When VMo$_2$P$_3$ (space group P$\bar{6}$m2) is calculated with r²SCAN, the magnetic moment per atom is 0.0 μB per atom.

When CrWO4 (space group Cmmm) is calculated with r2SCAN+U, the crystal density is 7.76 g/cc and the energy relative to competing phases is -28 meV per atom.

When NiMn$_2$Cr$_2$O$_8$ (space group P1) is calculated with r²SCAN, the crystal density is 5.39 g/cc, the energy relative to competing phases is 58 meV per atom and the cohesive energy (E$_{coh}$) is 5.15 eV atom⁻¹.

When H at an interstitial site (H$_{\mathrm{i}}$) in Sm$_2$MgGa$_2$ (space group P4/mbm) is calculated with GGA-PBE (remark: 4f moments left out), the binding energy of a single interstitial H atom is 0.67 eV, the relaxation volume of one H interstitial is -2.9 Å^3 and the change in the cell's net magnetic moment due to a single hydrogen interstitial is 0.00 Bohr magnetons.

We ran r²SCAN on C11b FeAl$_2$ and found that its crystal density is 4.81 g/cc, its energy relative to competing phases is -33 meV per atom, its cohesive energy (E$_{coh}$) is 4.21 eV atom⁻¹ and its total DOS at the Fermi energy is 0.01 per eV per atom.

We ran PBE0 on SrSnN$_2$ (space group R$\bar{3}$m) and found that its calculated smallest direct band-gap energy E$_g$,dir is 2.95 eV and its crystal density is 6.84 g/cc.

When Li$_2$TiF$_4$ (space group Fd$\bar{3}$m) is calculated with r2SCAN+U, the formation energy is -3.1 eV atom⁻¹.

When Cr$_2$PtAu (space group Pmmm) is calculated with GGA-PBE, the largest local moment is 2.91 Bohr magnetons, the magnetization is 0.00 T, the magnitude of the spin polarization at the Fermi level is 0.0 % and the energy by which FM order is favored over the best competing order is -564 meV per magnetic atom.

When TlFeO2 (space group I-42d) is calculated with r2SCAN linear response, Monte Carlo, the Néel temperature from linear-response theory is 1007 K.

When Cs2Na2ZrTe4 (space group C222) is calculated with r2SCAN+rVV10, the crystal density is 3.95 g/cc, the energy relative to competing phases is 32 meV per atom and the cohesive energy (E$_{coh}$) is 3.39 eV atom⁻¹.

When NaLaOs4P4 (space group Cmmm) is calculated with r2SCAN+rVV10, the formation energy is -0.6 eV atom⁻¹.

We ran r²SCAN on GeP2 (space group P-421m) and found that its magnetic moment per atom is 0.0 μB per atom.